Q: What does DFT-LDA give for Mn<sub>2</sub>SnTiO<sub>6</sub> [R3]?
A: The electron effective mass m* is 0.43 m0.